MnCo₇ (space group Fm3̄m), -1% (001) biaxial strain / LAK / DOS near EF (about ±0.2 eV): 0.538 states/eV per atom / DOS spin polarization near EF: -56.04 % / maximum spin magnetic moment on a single atom: 3.257 Bohr magnetons
InSbS₂ (space group P4/mmm) / MS2 / calculated band-gap energy: 0.00 eV